According to r²SCAN with HSE06 band edges, a F-for-S substitution (F(S)) in Sc2MgS4 (No. 227) (at the chemical potential limit most favorable to the defect) has a defect formation energy ΔH_D,q (q = +1, E_F = E_V) of -0.71 eV and a defect formation energy ΔH_D,q (q = 0, E_F = E_V) of 1.88 eV.